DFT results

Au4AgCu2 (Pbam), neutral copper antisite on the gold site (11-fold site), 28-atom cell, from the pure elements by DFT-LDA (remark: doubtful: it includes the strain energy of another functional's geometry) → formation energy 0.62 eV
Yb2SnGe2 (P4/mbm), Al substituting for Ge, 1 in 12 by HSE (remark: doubtful) → density of states within about 0.4 eV of the Fermi level 0.356 states/eV per atom
CeNiAs (P-6m2), silicon at the arsenic position, 1 in 8 by GGA-PBEsol → substitution energy 0.77 eV
ThZn4 (I4/mmm), magnesium at the zinc position (4-fold site), 1 in 20 by r2SCAN+SOC → density of states within about 0.4 eV of the Fermi level 0.507 states/eV per atom